Simulation summary

## non-crystalline Zr$_2$Al$_2$O$_7$, reaction Zr-O + H2 → Zr-H + H-O of one molecule with one Zr-O bond, for one 2.21 Å bond chosen as representative, with 7 O around the Zr under attack and 2 Al plus 1 Zr around the leaving O, at 97° and 139° to the bond
r2SCAN on r2SCAN+rVV10 geometries results
remark: not checked against measurements; a learned potential made the glass; the search is unsure in glasses with a metal
energy of the unreacted molecule adjacent to the bond vs. the isolated molecule and guest-free glass: 1.20 eV

## Re (P6$_3$/mmc), diffusion of interstitial N, ∥ [001] (fastest axis), P_N$_2$ = 1 bar, hypothetical dilute solid solution with no compound formed
PBEsol + harmonic transition-state theory on rescaled r2SCAN geometries and vibrations results
remark: the same calculation in r2SCAN missed its lab check on diffusivities
log10 P (permeability in atoms/m/s, T = 100 °C): -8.9
log10 P (permeability in atoms/m/s, T = 400 °C): 3.4
log10 P (permeability in atoms/m/s, T = 800 °C): 9.3

## the aqueous cleavage of the Al-As bond of AlCl2(H2O)-AsH2 (a cluster model of AlAs) by H3PO4, 3 further explicit waters, etchant at 1 mol/L, a path on which the metal first binds the new group
B3LYP-D4/C-PCM results
remark: this method missed its lab check; the metal has fewer neighbors than in many solids, so may react far more easily than its film; the metal may hold too few waters; ωB97M-V's barriers on metals are below measured ones
free-energy increase ΔG at 25 °C between the two states identified by ωB97M-V as setting the barrier: 46.3 kJ/mol

## gas-phase ion-pair formation e⁻ + Se(NMe2)(OH) → Se(OH)⁻ + NMe2⁺ (rearranged) + e⁻
ωB97M-V//ωB97X-D3(BJ) results
remark: not checked against measurements
thermochemical reaction threshold ΔE(0 K): 6.25 eV

## gaseous PdMe(PMe3), name: methyl(trimethylphosphine)palladium
ωB97M-V//ωB97X-D3(BJ) results
remark: not checked against measurements
adiabatic ionization potential: 5.87 eV

## excess oxygen atom in a-Ti$_{42}$C$_{17}$N$_{41}$, single cell, highest saddle point on the lowest-barrier percolation path, Ti neighbors at 1.85, 2.02 and 2.12 Å, no ZPE correction
RPBE on rescaled r2SCAN geometries results
remark: not checked against measurements; a most stable site has a host atom moved to another place, and a lower one may have been missed; an unconverged hop may be higher; for H in metallic glasses such barriers are mostly above the measured ones; a learned potential made the glass
activation barrier for diffusion: 3.56 eV

## interstitial O near the HfO$_2$/GaN(0001) interface, 0.5 Å into the GaN from interface 1, the Ga face, (0001), of GaN against HfO2, bonded to 4 Ga at charge +1, bonded to 1 Ga + 1 Hf + 1 N at charge 0, Fermi level at the VBM of GaN, against O2 molecules
r²SCAN results
remark: one site in one model; includes a wider rearrangement of the stack; the defect moves or rebonds away from this site; its depth differs with its charge; not checked against measurements
E$_{form}$(q = +1): -0.40 eV

## pyridine adsorbed on fluorinated α-Al2O3(0001), with 5.1 terminal F and 5.1 bridging F per nm², coverage 0.73 per nm², intact
RPBE-D3//r2SCAN+rVV10 results
remark: not checked against measurements; a bond of the surface opens
adsorption energy, negative when adsorption is favourable: -1.62 eV

## gaseous SnCpMe3, name: (cyclopentadienyl)trimethyltin
G0W0@ωB97X-D3(BJ)//ωB97X-D3(BJ) results
ionization energy of occupied level 1, counted from the highest, degenerate levels grouped: 8.1 eV

## hexagonal BN, (B$_\text{N}$–Be$_\text{B}$) defect complex, at the measured lattice, charge 0, spin 1/2, about Cs symmetry, nucleus: N with 3 B at 1.45 Å, 3.3 Å from the atom with the most spin
r2SCAN on HSE06 geometries results
C$_Q$(¹⁴N): 0.04 MHz
atomic spin population (Voronoi partitioning): 0.014 electrons

## reaction Rh(acac)(cod)* → Rh(CH3C(O)CHC(CH2)O)(cod)* + H* on Rh(211), acac: acetylacetonate, cod: 1,5-cyclooctadiene
optB88-vdW//rev-vdW-DF2 results
remark: this method puts whole depositions too far uphill
reaction energy E$_{rxn}$, non-interacting separate adsorbates: -0.46 eV

## In-Zn-O in the amorphous phase (In:Zn at. ratio 5:1), In atom (bonded to 5 O; to 6 O without the defect; 2.49 Å from the defect) at an O vacancy (charge 0; the missing O was bonded to 3 In and 1 Zn; nearest metals In at 2.0 Å, In at 2.2 Å, In at 2.5 Å, Zn at 3.3 Å and In at 3.5 Å)
LAK on r2SCAN geometries results
remark: such values missed their lab check, which had only other elements; a learned potential made the glass; it may ionize in a larger cell
¹¹⁵In NQCC (C_Q): -268 MHz